## orpiment (diarsenic trisulfide)
AMSET (on r²SCAN's bands) results
electron mobility (μe) in the PD: 15.5 cm²/Vs
μp in the photodiode: 22.0 cm²/Vs